{"formula": "cubic ordered W0.875Mo0.125", "sg": "#229", "case": "V_{W}^{0} center (next to 8 W), 32-atom cell", "xc": "HSE06", "average DOS within approximately ±0.4 eV of the Fermi level [states/eV per atom]": 0.353}
{"formula": "monoclinic Ta3WMo", "sg": "#12", "xc": "EAM (force field)", "atomic volume [Å³ per atom]": 17.0}
{"formula": "orthorhombic SrCo5P2", "sg": "#71", "xc": "PET-OMat-S (machine-learned potential)", "modulus of rigidity (Hill average) [GPa]": 76.35, "aggregate Young's modulus Y (VRH) [GPa]": 193.4, "highest Γ-point phonon frequency of the simulation cell [cm⁻¹]": 440.1, "isotropic Poisson ratio (VRH)": 0.266, "polycrystalline P-wave velocity [km/s]": 5.870, "vt (polycrystal) [km/s]": 3.312}
{"formula": "rhombohedral LiFeSn2O6", "sg": "#146", "xc": "r²SCAN", "density [g/cc]": 5.945, "mean nearest-neighbor separation [Å]": 1.983, "a [Å]": 5.218, "lattice constant c [Å]": 14.08, "average distance between Sn and its 6 nearest neighbours [Å]": 2.076}
{"formula": "triclinic Ge2SbSe3", "sg": "#2", "case": "In_{Ge} center (3-fold site), 1 in 12", "xc": "rVV10", "average DOS within approximately ±0.4 eV of the Fermi level [states/eV per atom]": 0.254}
{"formula": "monoclinic Cd5SSe2Te2(0 1 0) surface", "sg": "#8", "case": "8.8 Å film", "xc": "r2SCAN+D4", "electron affinity χ [eV]": 3.99}
{"formula": "rhombohedral Sn2AsTe", "sg": "#160", "case": "Ge_{As} center, 1 in 7", "xc": "SG4", "remark": "doubtful: it includes the strain energy of another functional's geometry", "ΔE_sub [eV]": 0.08}
{"formula": "hexagonal CaCu2Si", "sg": "#194", "case": "Pt_{Cu} center, 1 in 16", "xc": "AM05", "average DOS within approximately ±0.4 eV of the Fermi level [states/eV per atom]": 0.364}
{"formula": "BaPd6Sb4", "sg": "P-6m2", "case": "As substituting for Sb (9-fold site), 1 in 12", "xc": "r2SCAN-L", "average DOS within approximately ±0.4 eV of the Fermi level [states/eV per atom]": 0.502}
{"formula": "monoclinic Cd2Ge2PAs3", "sg": "#5", "xc": "r²SCAN", "calculated maximum bandgap in the neighbourhood of the Fermi energy [eV]": 0.351, "calculated ε(lowest unoccupied) − ε(highest occupied) [eV]": 0.351}
{"formula": "monoclinic Sc3Pd2Zn7", "sg": "#12", "case": "Ni_{Pd} center, 1 in 6", "xc": "r2SCAN+rVV10", "remark": "doubtful: it includes the strain energy of another functional's geometry", "ΔE_sub [eV]": 0.84}
{"formula": "AgCu2SbTe4", "sg": "I-42m", "xc": "LDA", "average DOS within approximately ±0.4 eV of the Fermi level [states/eV per atom]": 0.370}
{"formula": "tetragonal MgRh4Zn2Ge", "sg": "#123", "xc": "PBEsol", "atomic volume [Å³ per atom]": 13.5}
{"formula": "tetragonal NaAlSi(1 0 0) surface", "sg": "#129", "case": "12.3 Å film", "xc": "r²SCAN", "mean nearest-neighbor separation [Å]": 2.700, "film thickness measured between the outermost atomic centers [Å]": 10.29, "minimum interatomic distance [Å]": 2.428}
{"formula": "rhombohedral Be6NiZn", "sg": "#166", "xc": "PET-OMat-S (machine-learned potential)", "modulus of rigidity (Hill average) [GPa]": 58.84, "aggregate Young's modulus Y (VRH) [GPa]": 153.4, "elastic stiffness coefficient c11 [GPa]": 280.9, "elastic stiffness coefficient c12 [GPa]": 73.74, "elastic stiffness coefficient c13 [GPa]": 41.13, "elastic stiffness coefficient c33 [GPa]": 297.4}
{"formula": "orthorhombic HfCoSi2(0 0 1) surface", "sg": "#63", "case": "13.6 Å film", "xc": "GAM", "remark": "doubtful: it includes the strain energy of another functional's geometry", "surface energy [J/m²]": 1.96}
{"formula": "NiPtSe4", "sg": "P1", "xc": "rVV10", "atomic volume [Å³ per atom]": 20.4}
{"formula": "tetragonal Mo5Pt4(1 1 0) surface", "sg": "#139", "case": "17.7 Å film", "xc": "LDA", "average DOS within approximately ±0.2 eV of the Fermi level [states/eV per atom]": 0.920}
{"formula": "cubic Sc6In2N", "sg": "#225", "xc": "r²SCAN", "a [Å]": 9.002, "density [g/cc]": 4.674, "mean nearest-neighbor separation [Å]": 2.414, "minimum interatomic distance [Å]": 2.195}
{"formula": "hexagonal Au3Ag3Ga", "sg": "#176", "case": "Pb_{Ga} center, 1 in 4", "xc": "HSE06", "average DOS within approximately ±0.4 eV of the Fermi level [states/eV per atom]": 0.243}
{"formula": "MoSeTe", "sg": "Pnnm", "case": "sheet, 2 layers", "xc": "LDA", "electron affinity χ [eV]": 4.12}
{"formula": "tetragonal BaMgPt2Al(1 0 0) surface", "sg": "#119", "case": "8.6 Å film", "xc": "r2SCAN+SOC", "calculated band gap [eV]": 0.00}
{"formula": "orthorhombic ZrNb2C2", "sg": "#71", "xc": "r²SCAN", "calculated band gap [eV]": 0.00}
{"formula": "WSTe", "case": "2D sheet", "xc": "HSE06", "ionization energy [eV]": 5.29}
{"formula": "monoclinic Na2Pb2S3", "sg": "#12", "xc": "r2SCAN+SOC", "electron band mass [m₀]": 0.41}
{"formula": "trigonal Au2In3", "sg": "#164", "case": "Ag_{Au} center, 8.33% Ag", "xc": "HSE06", "remark": "doubtful", "average DOS within approximately ±0.4 eV of the Fermi level [states/eV per atom]": 0.336}
{"formula": "monoclinic Al2V2O7(0 0 1) surface", "sg": "#15", "case": "9.7 Å film", "xc": "r2SCAN+D3(BJ)-ATM", "surface energy [J/m²]": 1.36}
{"formula": "YRhH6", "sg": "R-3m", "case": "Hf substituting for Y, 1 in 8", "xc": "PBEsol", "ΔE_sub [eV]": 2.58}
{"formula": "rhombohedral Ca4Mg3(10-10) surface", "sg": "#148", "case": "8.6 Å film", "xc": "r²SCAN", "surface energy [J/m²]": 0.62}
{"formula": "tetragonal Sr4Zn", "sg": "#87", "xc": "PBEsol", "enthalpy of formation [eV per atom]": -0.04}
{"formula": "SrZn2AlSi", "sg": "I4mm", "xc": "r²SCAN", "average DOS within approximately ±0.2 eV of the Fermi level [states/eV per atom]": 0.220}
{"formula": "monoclinic PdTaF6", "sg": "#12", "case": "2D sheet, 1 layer", "xc": "r²SCAN", "remark": "doubtful: it includes the strain energy of another functional's geometry", "enthalpy of formation [eV per atom]": -2.68}